1. BaMgF4 (Cmc21): r²SCAN density 4.54 g/cm³, energy above competing phases 4 meV/atom, cohesive energy 5.23 eV/atom [observed: density 4.5 g/cm³]